Crystal & Space group & Theory & Remark & Result \\
\hline
Au(111) [Fm$\bar{3}$m] on top of AuI(001) [P4$_{2}$/ncm] & - & r2SCAN+rVV10 & this method failed a lab check: work of separation & W$_{sep}$ 0.461 J/m2 \\
PtGe$_{2}$(010) [Pnnm] on top of Si$_{3}$N$_{4}$(10$\bar{1}$0) [P6$_{3}$/m] & - & r2SCAN+rVV10 & this method failed a lab check: work of separation & W$_{sep}$ 1.80 J/m2 \\
dizirconium silicide & No. 140 & r2SCAN & - & modulus of rigidity (G) 96 GPa; Young's modulus 232 GPa \\
Mg$_{2}$GeO$_{4}$(110) [Fd$\bar{3}$m] on top of BaTiO$_{3}$(110) [P4mm] & - & r2SCAN+rVV10 & - & W$_{sep}$ 2.95 J/m2; shortest interatomic distance across the interface 1.77 angstrom; interface dipole 0.581 eV \\
Fm-3m CoO(100) on Fd-3m CoCr2O4(100) & - & r2SCAN+rVV10 with HSE06 band edges & - & valence band lineup (film measured from the substrate) 0.348 eV; conduction band lineup (film measured from the substrate) 0.107 eV \\
Na(110) [Im$\bar{3}$m]/BaSiO$_{3}$(001) [P2$_{1}$2$_{1}$2$_{1}$] & - & r2SCAN+rVV10 with HSE06 band edges & this method failed a lab check: a barrier's change between two metals on one substrate & electron Schottky barrier 1.80 eV; hole Schottky barrier 4.66 eV \\
Zn(0001) [P6$_{3}$/mmc] on top of Ir$_{3}$Si$_{4}$(100) [Pnma] & - & r2SCAN+rVV10 & - & W$_{sep}$ 1.96 J/m2; shortest interatomic distance across the interface 2.51 angstrom; work function difference (film minus the substrate) -0.587 eV \\
R-3m NaLuS2(10-14) on F-43m GaAs(100), fit 2 & - & r2SCAN+rVV10 & - & W$_{sep}$ 0.852 J/m2; shortest interatomic distance across the interface 2.50 angstrom; interface dipole -1.09 eV \\
Cd4Te2SeS & I-4 & r2SCAN & - & bulk modulus B 47 GPa \\
Fm-3m Ir(100) on Fm-3m TiN(100) & - & r2SCAN+rVV10 & - & W$_{sep}$ 3.24 J/m2; shortest interatomic distance across the interface 2.05 angstrom; work function difference (film minus the substrate) 2.95 eV \\
SrO(100) [Fm$\bar{3}$m]/Li$_{3}$P(0001) [P6$_{3}$/mmc] interface, fit 2 & - & r2SCAN+rVV10 with HSE06 band edges & - & valence band lineup (film measured from the substrate) -2.31 eV; conduction band lineup (film measured from the substrate) 1.18 eV \\
ZnTe(001) covered by Sr & - & r2SCAN with HSE06 band edges & this method failed a lab check: a barrier's change between two contacts on one III–V crystal; this method failed a lab check: a barrier's change between two nitrides or other such compounds on Si or Ge & electron Schottky barrier -0.0325 eV; hole Schottky barrier 1.99 eV \\
BaPdS$_{2}$(110) [Cmcm]/ZnO(0001)A [P6$_{3}$mc] interface & - & r2SCAN+rVV10 with HSE06 band edges & - & valence band lineup (film measured from the substrate) 1.69 eV; conduction band lineup (film measured from the substrate) 0.375 eV \\
GaN covered by a-Al$_{0.9}$Ga$_{0.1}$O$_{1.5}$ & - & r2SCAN with hybrid band edges & a learned potential made the glass & hole barrier height 1.30 eV \\
Ni$_{2}$As & No. 36 & r2SCAN & - & mass density 8.72 g/cm³; decomposition energy (negative if stable) 10 meV/atom; E$_{coh}$ 4.30 eV per atom; DOS at the Fermi level 0.34 per eV per atom \\
Bi$_{2}$O$_{2}$S(021) [Pnnm]/Ge(111) [Fd$\bar{3}$m] interface, fit 2 & - & r2SCAN+rVV10 with HSE06 band edges & - & valence band lineup (film measured from the substrate) -1.99 eV; conduction band lineup (film measured from the substrate) -1.32 eV \\